DFT results

## clean W(110) surface, reaction [C2H3O2]* + AlMe2(OiPr) → Me* + [C2H3O2]AlMe(OiPr)* (AlMe2(OiPr) = isopropoxodimethylaluminium) at a full inhibitor layer of acetic acid (bound by AcOH → C2H3O2* + ½ H2; 7.4 per nm²), less one molecule per cell,, 1.48 nm² slab cell, gas phase at 10 Pa
transition-state theory on rev-vdW-DF2//r2SCAN+rVV10 results
remark: not checked against measurements; the product can fall back, so it assumes a further step that takes 1 s; with estimated vibrations
log10 of net reaction events per site per second at 150 °C, disregarding competing reactions: -30.2
log10 of net reaction events per site per second at 250 °C, disregarding competing reactions: -27.5
log10 of net reaction events per site per second at 350 °C, disregarding competing reactions: -25.6

## clean Ru(0001) surface, reaction HfCp(NMe2)3 → C11H22HfN3* + H* (by C-H scission; HfCp(NMe2)3 = (cyclopentadienyl)tris(dimethylamido)hafnium) at a full inhibitor layer of C6H6 (bound by C6H6 → C6H6*; 2.5 per nm²), 1.57 nm² slab cell, gas phase at 10 Pa
transition-state theory on rev-vdW-DF2//r2SCAN+rVV10 results
remark: not checked against measurements; assumes that the H is carried off; includes a rearrangement of the surface; the inhibitors move aside, over an unknown barrier; with estimated vibrations
log10 of net reaction events per site per second at 150 °C, disregarding competing reactions: -18.0
log10 of net reaction events per site per second at 250 °C, disregarding competing reactions: -15.9
log10 of net reaction events per site per second at 350 °C, disregarding competing reactions: -14.4

## non-crystalline Al2O3 with 7.2 surface OH groups per square nanometer, reaction O-H* + MoF6 → O-MoF5* + HF at a full inhibitor layer of ethanol (bound by EtOH + OH* → C2H5O* + H2O; 5.4 per nm²), 1.11 nm² slab cell, gas phase at 10 Pa
transition-state theory on optB88-vdW//r2SCAN+rVV10 results
remark: not checked against measurements; from a constrained structure, not a true saddle; one patch of a glass that a learned potential made; the slab has a lower form; with estimated vibrations
log10 of net reaction events per site per second at 250 °C, disregarding competing reactions: -1.6
log10 of net reaction events per site per second at 400 °C, disregarding competing reactions: -1.5
log10 of net reaction events per site per second at 550 °C, disregarding competing reactions: -1.4

## amorphous Si3N4 with 4.3×10¹⁴ cm⁻² NH2 and 4.3×10¹⁴ cm⁻² NH, reaction Mo(MeCp)(CO)2(NO) → Mo(MeCp)(CO)(NO)* + CO (Mo(MeCp)(CO)2(NO) = dicarbonyl(methylcyclopentadienyl)(nitrosyl)molybdenum) at a full inhibitor layer of acetic acid (bound by AcOH + NH2* → C2H3O2* + NH3; 4.3 per nm²), 1.16 nm² slab cell, gas phase at 10 Pa
transition-state theory on HSE06-D3(BJ)//r2SCAN+rVV10 results
remark: not checked against measurements; an unconfirmed saddle; its edge-sharing tetrahedra may be unusually reactive; one patch of a glass that a learned potential made; the slab has a lower form; with estimated vibrations
log10 of net reaction events per site per second at 150 °C, disregarding competing reactions: -25.5
log10 of net reaction events per site per second at 250 °C, disregarding competing reactions: -20.9
log10 of net reaction events per site per second at 350 °C, disregarding competing reactions: -17.8

## bare (100) face of TiN, reaction Zr(NMe2)4 → C8H23N4Zr* + H* (by C-H scission, with the H going to the surface's N; Zr(NMe2)4 = tetrakis(dimethylamido)zirconium), 1.16 nm² slab cell, gas phase at 10 Pa
transition-state theory on r2SCAN+rVV10 results
remark: this method missed its lab check on sticking probabilities; the product can fall back, so it assumes a further step that takes 1 s; with estimated vibrations
log10 of net reaction events per site per second at 150 °C, disregarding competing reactions: -13.8
log10 of net reaction events per site per second at 250 °C, disregarding competing reactions: -11.5
log10 of net reaction events per site per second at 350 °C, disregarding competing reactions: -9.9
log10 of net reaction events per site per second at 450 °C, disregarding competing reactions: -8.7

## non-crystalline HfO2 with 6.7 surface OH groups per square nanometer, reaction Ru(cymene)(chd) → Ru(cymene)* + chd (Ru(cymene)(chd) = (1,3-cyclohexadiene)(p-cymene)ruthenium), 1.19 nm² slab cell, gas phase at 10 Pa
transition-state theory on HSE06-D3(BJ)//r2SCAN+rVV10 results
remark: r2SCAN+rVV10 missed its lab check on sticking probabilities; a lower path may exist; crowded by its periodic images; one patch of a glass that a learned potential made; with estimated vibrations
log10 of net reaction events per site per second at 150 °C, disregarding competing reactions: -27.7
log10 of net reaction events per site per second at 250 °C, disregarding competing reactions: -20.1
log10 of net reaction events per site per second at 350 °C, disregarding competing reactions: -16.1
log10 of net reaction events per site per second at 450 °C, disregarding competing reactions: -14.2

## clean Cu(111) surface, reaction HfCp(NMe2)3 → C11H22HfN3* + H* (by C-H scission; HfCp(NMe2)3 = (cyclopentadienyl)tris(dimethylamido)hafnium) at a full inhibitor layer of 3-hexyne (bound by hexyne → C6H9* + ½ H2; 2.7 per nm²), 1.48 nm² slab cell, gas phase at 10 Pa
transition-state theory on optB88-vdW//r2SCAN+rVV10 results
remark: not checked against measurements; a product has no bond to the surface, and might desorb; an unconfirmed saddle; assumes that the H is carried off; the inhibitors move aside, over an unknown barrier; with estimated vibrations
log10 of net reaction events per site per second at 150 °C, disregarding competing reactions: -10.3
log10 of net reaction events per site per second at 250 °C, disregarding competing reactions: -8.8
log10 of net reaction events per site per second at 350 °C, disregarding competing reactions: -7.8

## amorphous SiO2 with a methylated surface, used as a model of SiOCH, having 2.8 Si-CH3 and 1.4 OH per square nanometer, reaction BuCHCH2 → C6H12(CH3)* (in which the surface's Si-C bond parts, with what it took from the surface in brackets; BuCHCH2 = 1-hexene), 1.45 nm² slab cell, gas phase at 10 Pa
transition-state theory on rev-vdW-DF2//r2SCAN+rVV10 results
remark: this method missed its lab check on sticking probabilities; one patch of a glass that a learned potential made; the slab may have a lower form; with estimated vibrations
log10 of net reaction events per site per second at 150 °C, disregarding competing reactions: -35.4
log10 of net reaction events per site per second at 250 °C, disregarding competing reactions: -28.9
log10 of net reaction events per site per second at 350 °C, disregarding competing reactions: -24.4
log10 of net reaction events per site per second at 450 °C, disregarding competing reactions: -21.2

## Si(100)-(2×1) with H-Si-Si-H surface dimers (one H per dimer atom), reaction Si-H* + GeH4 → Si-GeH3* + H2, 1.18 nm² slab cell, gas phase at 10 Pa
transition-state theory on HSE06-D3(BJ)//r2SCAN+rVV10 results
remark: r2SCAN+rVV10 missed its lab check on sticking probabilities; a lower path may exist; an upper limit; with estimated vibrations
log10 of net reaction events per site per second at 150 °C, disregarding competing reactions: -22.7
log10 of net reaction events per site per second at 250 °C, disregarding competing reactions: -17.9
log10 of net reaction events per site per second at 350 °C, disregarding competing reactions: -14.6
log10 of net reaction events per site per second at 450 °C, disregarding competing reactions: -12.2

## clean Mo(110) surface, reaction MoO2Cl2 → MoO2Cl* + Cl* at a full inhibitor layer of acetic acid (bound by AcOH → C2H3O* + O* + ½ H2; 3.9 per nm²), 1.54 nm² slab cell, gas phase at 10 Pa
transition-state theory on rev-vdW-DF2//r2SCAN+rVV10 results
remark: not checked against measurements; the product can fall back, so it assumes a further step that takes 1 s; with estimated vibrations
log10 of net reaction events per site per second at 250 °C, disregarding competing reactions: -6.8
log10 of net reaction events per site per second at 400 °C, disregarding competing reactions: -7.4
log10 of net reaction events per site per second at 550 °C, disregarding competing reactions: -8.6

## (0001) surface of wurtzite CoO bearing 5.7 bridging OH groups per square nanometre, representing cobalt native oxide, reaction [C2H3O2]* + Ru(EtCp)2 → EtCp* + [C2H3O2]Ru(EtCp)* (Ru(EtCp)2 = bis(ethylcyclopentadienyl)ruthenium) at a full inhibitor layer of acetic acid (bound by AcOH + OH* → C2H3O2* + H2O; 5.7 per nm²), less one molecule per cell,, 1.40 nm² slab cell, gas phase at 10 Pa
transition-state theory on r2SCAN+rVV10 results
remark: not checked against measurements; from a constrained structure, not a true saddle; the final products' energy is unknown; with estimated vibrations
log10 of net reaction events per site per second at 150 °C, disregarding competing reactions: -45.6
log10 of net reaction events per site per second at 250 °C, disregarding competing reactions: -37.2
log10 of net reaction events per site per second at 350 °C, disregarding competing reactions: -31.5

## non-crystalline TiO2 with 4.1 surface OH groups per square nanometer, reaction [C2H3O2]* + Ru(tmm)(CO)3 → [C2H3O2]Ru(tmm)(CO)2* + CO (Ru(tmm)(CO)3 = tricarbonyl(trimethylenemethane)ruthenium) at a full inhibitor layer of acetic acid (bound by AcOH + OH* → C2H3O2* + H2O; 4.1 per nm²), 1.46 nm² slab cell, gas phase at 10 Pa
transition-state theory on ωB97M-V//r2SCAN+rVV10 results
remark: not checked against measurements; an unconfirmed saddle; its electronic state is in doubt; one patch of a glass that a learned potential made; with estimated vibrations
log10 of net reaction events per site per second at 150 °C, disregarding competing reactions: -12.9
log10 of net reaction events per site per second at 250 °C, disregarding competing reactions: -10.6
log10 of net reaction events per site per second at 350 °C, disregarding competing reactions: -9.0

## hydroxylated m-ZrO2(-111) with 4.5 bridging OH/nm², reaction O-H* + Hf(NMe2)4 → O-Hf(NMe2)3* + HNMe2 (Hf(NMe2)4 = tetrakis(dimethylamido)hafnium) at a full inhibitor layer of ethanol (bound by EtOH + OH* → C2H5O* + H2O; 4.5 per nm²), less one molecule per cell,, 1.33 nm² slab cell, gas phase at 10 Pa
transition-state theory on r2SCAN+rVV10 results
remark: not checked against measurements; with estimated vibrations
log10 of net reaction events per site per second at 150 °C, disregarding competing reactions: 4.1
log10 of net reaction events per site per second at 250 °C, disregarding competing reactions: 3.9
log10 of net reaction events per site per second at 350 °C, disregarding competing reactions: 2.7

## Cu2O(100) with 5.6 bridging OH/nm² (model of native copper oxide), reaction Ru(tmm)(CO)3 → Ru(tmm)(CO)2* + CO (Ru(tmm)(CO)3 = tricarbonyl(trimethylenemethane)ruthenium) at a full inhibitor layer of aniline (bound by aniline + OH* → C6H6N* + H2O; 4.2 per nm²), less one molecule per cell,, 1.43 nm² slab cell, gas phase at 10 Pa
transition-state theory on HSE06-D3(BJ)//r2SCAN+rVV10 results
remark: not checked against measurements; from a constrained structure, not a true saddle; with estimated vibrations
log10 of net reaction events per site per second at 150 °C, disregarding competing reactions: -22.2
log10 of net reaction events per site per second at 250 °C, disregarding competing reactions: -18.2
log10 of net reaction events per site per second at 350 °C, disregarding competing reactions: -15.5